r2SCAN + Landauer transport run on Ti-terminated C49 TiSi2(010) / 8 F atoms per nm² / Si2-terminated C49 TiSi2(010) junction, bottom-up layer sequence, 0° between close-packed rows (remark: this method missed its lab check on sharp joins of pure metals; an idealized interface) finished: RA product = 16.0 fΩ m², average electron reflection coefficient = 77.4 %, Landauer conductance per unit area = 0.04847 ×10¹⁵ S/m²
TASK run on an O vacancy with added N near the interface of amorphous SiO2 on amorphous InGaZnO4, 1.3 Å into the amorphous InGaZnO4 from interface 1 (remark: one site in one model; the glass itself may hold the carrier; the passivant doesn't stay bonded at the defect; includes a wider rearrangement of the stack; an unsure charge correction; the same calculation in HSE06 missed its lab check) finished: Et − Ev (+4/+3), a-InGaZnO4 = 0.40 eV
transition-state theory on r2SCAN+rVV10 (no better than guessing on published processes) run on pristine W(110) compared to a-SiO2 with a surface OH density of 4.1 per nm², initial uptake of HfCl4 after the inhibitor 1-hexene (100 Pa; a layer with a one-molecule gap in each cell wherever it stays), precursor pressure of 10 Pa (remark: this method missed its lab check on sticking probabilities; first steps on ideal surfaces, not a film's selectivity; one patch of a glass that a learned potential made; the limits are for a further step that takes 1 s or no time; the slab has a lower form; this approach missed its lab check on selectivity; uptake on SiO2 is rough; uptake on W(110) is rough) finished: lower bound on log10 of the ratio of uptake rates, W(110) to SiO2, at 250 °C = -4.2, lower bound on log10 of the ratio of uptake rates, W(110) to SiO2, at 350 °C = -6.3, upper bound for the uptake rate on W(110) relative to that on SiO2, as log10, at 250 °C = -0.3, upper bound for the uptake rate on W(110) relative to that on SiO2, as log10, at 350 °C = -0.8
ωB97M-V//ωB97X-D3(BJ) run on unimolecular decomposition of isolated SO2H2⁺ to H and a rearranged HSO2⁺ ion (remark: not checked against measurements; the ion is at best metastable) finished: energy change on dissociation at 0 K = -0.96 eV
DD-PBE0 + transition-state theory with r2SCAN prefactors run on missing oxygen atom in amorphous In-Ga-Zn oxide with In, Ga and Zn in the atomic ratio 1:3:2, 168-atom supercell, sample 2 (remark: a learned potential made the glass; not checked against measurements) finished: Ea of defect diffusion in charge state +2, 100–400 °C = 2.06 eV, log D0 (base 10, D0 in cm²/s) from the Arrhenius relation D = D0 exp(-Ea/kT), q = +2, 100 to 400 °C = -0.6
DFT (PBEsol) run on S impurity at the Sigma 11 (332) symmetric tilt boundary about [1-10] in fcc Cu, A = 1.20 nm² per solute (remark: only its sign in r2SCAN was checked against measurements) finished: solute-induced change in the work of separation per solute atom in the Rice-Wang model, lowest-energy site on either fracture surface (negative = embrittling) = -1.70 eV
ωB97X-D3(BJ) run on gaseous Ni(CNMe)⁻, doublet, anion of: (methyl isocyanide)nickel finished: Ni–C distance (center to ligand) = 1.750 Å
r2SCAN ΔSCF on r2SCAN+rVV10 geometries run on bare TiN(100), Si atom (bonded to 2 N and 2 C) of intact adsorbed SiMe2(NMe2)2, coverage 0.86 per nm² (remark: its lab check passed, but had no case like this; the hole is probably overscreened in this small cell) finished: Si 2p3/2 core-level binding energy relative to EF (calibrated against one experimental peak) = 103.17 eV
PBEsol ΔSCF on r2SCAN+rVV10 geometries run on adsorbate-free Ru(0001), surface Ru atom (bonded to 9 Ru, and to N of the adsorbate; 0.1 Å above the adsorbate-free surface's top heavy atom) beside intact adsorbed N2, 0.99 nm⁻² coverage finished: Ru 3d5/2 core-level binding energy relative to EF (calibrated against one experimental peak) = 279.90 eV, ruthenium 3d5/2 core-electron binding energy shift (ΔCEBE) from the same level in the substrate = -0.10 eV
ωB97M-V/SMD//B3LYP-D4 run on Si-N bond breaking by H2O (H3PO4-assisted, aqueous, Si3N4 cluster model Si(NHSiH3)2(OH)-NHSiH3), 3 additional explicit water molecules, 1 M etchant, associative mechanism (remark: this method missed its lab check) finished: ΔG(separated reactants → adduct IM3) at 25 °C = 29.0 kJ/mol, free energy of TS4 (2 hydrogen transfers) relative to the isolated reactants at 25 °C = 31.2 kJ/mol, free energy ΔG of the fourth reaction intermediate referenced to infinitely separated reactants (adduct, 25 °C) = 17.5 kJ/mol, ΔG for forming the fifth intermediate, an adduct, from the separate reactants at 25 °C = 7.7 kJ/mol, relative free energy of TS6 (Si-N scission, 25 °C, isolated reactants = 0) = 25.3 kJ/mol, G_rel of the product complex (25 °C, reference: infinitely separated reactants) = -16.0 kJ/mol
RPBE//rev-vdW-DF2 run on the reaction SiBr2CH3* → SiBrCH3* + Br* on Si-terminated NbSi2(10-12) (remark: not checked against measurements) finished: energy of reaction with all species adsorbed separately = -0.44 eV
DFT (r2SCAN) run on zincblende aluminum phosphide, gallium atom occupying an aluminum lattice site, charge state q = 0 finished: direction-independent on-site spring constant k of gallium = 10.3 eV/Å²
ωB97M-V//ωB97X-D3(BJ) run on gaseous Se(OH)(OMe), name: hydroxo(methoxo)selenium finished: Se 4p contribution to the orbital occupied by the extra electron at the optimized anion geometry = 65 %, O 2p contribution to the orbital occupied by the extra electron at the optimized anion geometry = 30 %, r.m.s. radius of the attached electron's orbital in the geometry-optimised anion = 1.7 Å
hybrid DFT (HSE06) run on monoclinic HfO2 (P21/c), interstitial Mo, net spin 0 μB at charge 0 and 1 μB at charge -1, in a metastable form at charge 0 finished: trap level Et − Ev (0/1−) = 4.83 eV, trap depth Ec − Et (0/1−) = 0.89 eV
r2SCAN+rVV10 run on OH-terminated α-cristobalite SiO2(101) bearing 4.9 single Si–OH groups per square nanometer, C atom (in C5H13O2Si; bonded to 3 H and C) of the adsorbed product of the step O-H* + Si(nPr)(OMe)3 → O-Si(nPr)(OMe)2* + MeOH, 0.61 nm⁻² coverage (remark: the product may have lower forms) finished: carbon–hydrogen bond length = 1.09 Å, bond distance R(C–C) = 1.52 Å, perpendicular height above the outermost heavy atom of the adsorbate-free substrate = 1.3 Å
harmonic transition-state theory on RPBE//rev-vdW-DF2 run on dissociation of adsorbed CoH(PF3)2 into adsorbed Co(PF3)2 and H on Co(0001) finished: log₁₀ of the forward rate constant kf (s⁻¹) at 200 °C = 7.8, log₁₀ of the forward rate constant kf (s⁻¹) at 300 °C = 8.8, log₁₀ of the forward rate constant kf (s⁻¹) at 400 °C = 9.5
r2SCAN+rVV10 with HSE06 band edges run on CdI2-type hafnium disulfide, lanthanum atom occupying a hafnium lattice site, μ_La − μ_La(elemental) = 0 eV, μ_Hf − μ_Hf(elemental) = 0 eV (remark: not converged with the cell's size; not checked against measurements) finished: E_form at the VBM (q = +3) = 0.98 eV
r2SCAN+rVV10//rev-vdW-DF2 run on the reaction CCCHCHCC* → CHCHCC* + C2* on Mo(111) (remark: the same calculation in rev-vdW-DF2 missed its lab check) finished: reaction barrier measured from the adsorbed reactant = 1.25 eV
DD-RSH-CAM run on t-tellurium, interstitial hydrogen (remark: a charge may not be stable; a further charge may be stable; this method missed its lab check) finished: highest stable charge state = 1 e, lowest stable charge state q = -1 e
scalar-relativistic MP2 run on isolated neutral Si–Tl atom pair, classical trajectories on the repulsive branch of the lowest potential curve found, at the stated c.m. energy (remark: not checked against measurements) finished: momentum-transport cross section for collisions at 100 eV = 4.17 Å², momentum-transport cross section for collisions at 300 eV = 2.60 Å², momentum-transport cross section for collisions at 1000 eV = 1.38 Å²
PBE0-D3(BJ) run on gaseous WCl5(OMe2) finished: shortest W–Cl bond distance between the central atom and a ligand = 2.250 Å, maximum W-Cl distance between the central atom and its ligands = 2.304 Å, W-O bond length (central atom to ligand) = 2.190 Å, IAO charge on the central W = 1.30 e, net Bader charge on the W center = 2.42 e
PBEsol + non-self-consistent spin-orbit coupling on rescaled r2SCAN geometries run on Nb (Im-3m), free-standing 1.88 nm thick (110) film, 8 atomic layers, 300 K, current along [001] (remark: not checked against measurements) finished: ballistic conductance divided by width (Gb/W) = 40.4 G₀/nm, ballistic conductance per unit area = 1.68 ×10¹⁵ S/m², per-area ballistic conductance ratio (G/A)/(G/A)_bulk = 0.853, conductivity ratio σ/σ_bulk assuming equal, constant relaxation times = 0.779
hybrid DFT (HSE06) run on IGZO (#10), osmium atom occupying a gallium lattice site, Ga and Zn ordered in rows, charge +3, spin 1, about Cs symmetry, nucleus: O with 1 Os at 1.89 Å and 3 In at 2.30 to 2.39 Å, 1.89 Å from the atom with the most spin finished: integrated p spin density inside the atomic PAW sphere = 0.128 electrons
RPBE run on NiAl(110)/WC-type TaN(0001) CSL heterointerface (Ta-terminated TaN) with interstitial C, solute coverage 1 atom per 1.51 nm², 13:20 coincidence cell, 16.1° rotation, TaN strained 1.5% and -0.6% (remark: the same calculation in r2SCAN missed its lab check; an idealized interface, with no sites tried inside the TaN; a lower, rearranged form isn't counted; the conductor would break within itself first) finished: Rice-Wang change in work of separation per solute atom, solute on the TaN fracture surface (negative if embrittling) = -0.52 eV
rev-vdW-DF2 run on Sc adlayer on the mixed Al/Sc-terminated Al3Sc(111) surface, simulation cell of 1.16 nm² in the surface plane (remark: not checked against measurements; lies above a mixture of thinner and denser layers in rev-vdW-DF2; the program warned about an electronic state) finished: average formation energy per adsorbate at a coverage of 3.4 nm⁻², relative to bulk Sc = 0.30 eV, average formation energy per adsorbate at a coverage of 5.2 nm⁻², relative to bulk Sc = 0.25 eV
HSE06 on r2SCAN+rVV10 geometries run on orthorhombic Pca2₁ Hf0.5Zr0.5O2, ε = -3% (biaxial), (111) film, Hf16Zr16O64 SQS supercell, uniform P reversal along the tetragonal-mediated path (remark: the tetragonal structure is distorted) finished: theoretical electronic band gap (at the transition state) = 5.92 eV
ωB97M-V//ωB97X-D3(BJ) run on gaseous SbHMe, name: hydrido(methyl)antimony finished: antimony 5p content of the orbital vacated by vertical electron removal = 96 %, rms radius of the orbital vacated by ionization without geometry relaxation = 1.7 Å
ωB97X-D3(BJ) run on gaseous NbI4⁺, singlet, cation of: niobium tetraiodide finished: ZPVE = 0.094 eV, lowest normal-mode frequency (harmonic) = 57 cm⁻¹, highest vibrational frequency in the harmonic approximation = 329 cm⁻¹
LAK run on interstitial O in a stack of monoclinic HfO2(010) sandwiched between Pt(111) electrodes, monoclinic HfO2 side of interface 2, 9.6 Å from the outer electrode plane, sheet density 9.4×10¹³ cm⁻² (remark: one site in one model; includes a false magnetism of the electrode) finished: charge state at the electrode Fermi level = -2 e, defect-induced gain in Bader electrons of the electrode = -0.82, Bader charge of the O atom = -1.35 e
r2SCAN+rVV10 with PBEsol's Born charges and ε∞ run on rutile cell of 8 TiO2 formula units with substitution of 1 In for Ti and 1 Cl for O, stress-free monoclinic cell (Cm), most stable ordering examined, axes of the rutile prototype with a ≤ b, constant-strain values for one domain at 0 K (remark: this method missed its lab check; a very soft mode makes the permittivity uncertain along one axis; the cell is polar, so this may be a frozen ferroelectric's response; undoped rutile TiO2 comes out much too soft) finished: mean zero-frequency dielectric permittivity ε(0) = 233, zero-frequency relative permittivity along a = 340, static dielectric constant along b = 311, static permittivity εc = 48.3
HSE06 (relaxed in HSE06) run on Cl interstitial in 5:1:6 (In:Ga:Zn) amorphous In-Ga-Zn oxide, at a site where it rests at charge -1 as a chloride ion, with Cl bonded to Zn at 2.32 Å, Zn at 2.38 Å, In at 2.97 Å, Fermi level at the conduction band minimum, against ½Cl2 (remark: a learned potential made the glass; not checked against measurements; one site in one model) finished: formation energy in charge state -1 = -0.53 eV
r2SCAN with HSE06 band edges run on ordered PbZr0.5Ti0.5O3 (#160), germanium atom occupying a titanium lattice site, chemical potentials referenced to the elemental phases (remark: not checked against measurements) finished: energy of defect formation with the Fermi level at the gap centre = 4.88 eV, favored charge state for the Fermi level at the gap center = 0.00 e